crystal  space group  case  functional  result
PtRh3Y3LaSbTe3  Amm2  temperature: 600, bands: hse06, carriers: holes, doping: 19  r2SCAN's bands fitted to HSE06's (with spin-orbit coupling)  HSE06 band gap of the underlying bands, including spin–orbit coupling 0.73 eV
CuBe2CoO4  I-4  -  r2SCAN+U  shear modulus 83 GPa; elastic modulus (E) 216 GPa
AlScCO  P63mc  -  HSE06 with spin-orbit coupling where it matters, over all directions  average electron effective mass 0.60 mₑ
M'-type TaYO4  -  -  Meep, on r2SCAN with the gap of HSE06  efficiency η of a metalens zone (λ = 365 nm) 64 %
Al2SnS4  I4  -  r2SCAN  density 3.03 g cm⁻³; energy above the convex hull of competing phases 44 meV atom⁻¹; cohesive energy (E_coh) 4.18 eV per atom
CdSb2Se2S2  R-3m  -  r2SCAN+rVV10  ΔEf -0.41 eV per atom
CsGaP2  Cmme  -  r2SCAN  ΔEf -0.52 eV per atom
Be3SiAs2Te2  P-4m2  temperature: 300  Boltzmann equation in r2SCAN  average lattice thermal conductivity at 300 K (r2SCAN) 55.7 W m-1 K-1; lattice thermal conductivity along the least conductive direction at 300 K (BTE, r2SCAN) 25.95 W m-1 K-1; max/min LTC anisotropy at 300 K (DFT-r2SCAN + BTE) 2.72; r2SCAN BTE mode-averaged phonon linewidth normalized by frequency at 300 K 0.23 %; fraction of the phonon thermal conductivity carried by interband tunneling at 300 K (r2SCAN BTE) 0.55 %
NaIn2S3  Immm  -  r2SCAN+rVV10  volume per atom 20.8 Å³ per atom
ScB12  I-42m  spin-orbit: if heavy  isotropic Eliashberg theory in r2SCAN  Tc (iso. Eliashberg, r2SCAN, incl. any SOC correction) 2.4 K
Co3Fe  Pm-3m  -  r2SCAN  ΔEf -0.01 eV per atom
BiSb4S8  F-43m  -  r2SCAN+rVV10  minimum plasma energy over polarizations 1.08 eV; second-largest principal plasma energy ħω_p as a fraction of the largest 1; flat-surface solar absorptance 67 %; visible light transmittance of a film 200 nm thick 1 %; plasmonic figure of merit −ε′/ε″ at 555 nm 0.00; optical reflectivity at a wavelength of 555 nm 40 %